First-principles data

r2SCAN predicts that S substituting for Ni at the Σ5 (210)[001] symmetric tilt grain boundary in CsCl-type NiAl (5.45 solute atoms per nm²) (remark: the solute changed the boundary's structure) has a minimum S-Ni internuclear distance of 2.20 angstrom, a minimum S-Al internuclear distance of 2.26 angstrom, a Bader charge of the S solute of -1.41 e and an expansion normal to the boundary relative to the clean boundary of 0.39 angstrom.